DFT results

At the PBEsol + Landauer transport level, Mn impurity at the hcp Ru (11-21)[1-100] symmetric tilt GB (dopant on Ru site, 2.39 dopant atoms/nm²) (remark: the same calculation in r2SCAN missed its lab check on pure metals' clean boundaries; the functionals differ widely on the added resistance; what a magnetic solute adds depends strongly on the functional; may not be converged) shows a segregation-induced change in GB specific resistance of 0.048 fΩ m², an ASR (area-specific resistance) of 0.446 fΩ m², a mean electron reflection probability of 41.0 % and a Landauer–Büttiker conductance per unit area of 0.9205 ×10¹⁵ S/m².
According to PBEsol + Landauer transport, bcc Mo asymmetric Σ75 (3 -4 0)/(2 -11 10) GB, 52.2° misorientation, with interstitial O (site at rank 104 of 142 in descending stability according to a machine-learned interatomic potential, solute atoms per area 0.67 nm⁻²) (remark: the same calculation in r2SCAN missed its lab check on pure metals' clean boundaries) has a segregation-induced change in GB specific resistance of 0.040 fΩ m², an ASR (area-specific resistance) of 0.946 fΩ m², an electron reflection coefficient R (mean), (3 -4 0) side incidence of 53.8 %, an electron reflection coefficient R (mean), (2 -11 10) side incidence of 53.2 % and a Landauer–Büttiker conductance per unit area of 0.5654 ×10¹⁵ S/m².
According to PBEsol + Landauer transport, S at the (221)[1-10] Σ9 STGB of fcc Ir (dopant on Ir site, 1.13 dopant atoms/nm²) (remark: the same calculation in r2SCAN missed its lab check on pure metals' clean boundaries; may not be converged) has a segregation-induced change in GB specific resistance of 0.049 fΩ m², an ASR (area-specific resistance) of 0.659 fΩ m², a mean electron reflection probability of 56.6 % and a Landauer–Büttiker conductance per unit area of 0.8582 ×10¹⁵ S/m².
According to PBEsol + Landauer transport, Al at the Σ5 (210)[001] symmetric tilt grain boundary of Cu (fcc) (dopant on Cu site, 7.0 dopant atoms/nm²) (remark: the same calculation in r2SCAN missed its lab check on pure metals' clean boundaries; may not be converged) has a segregation-induced change in GB specific resistance of 0.053 fΩ m², an ASR (area-specific resistance) of 0.192 fΩ m², a mean electron reflection probability of 18.2 % and a Landauer–Büttiker conductance per unit area of 0.9484 ×10¹⁵ S/m².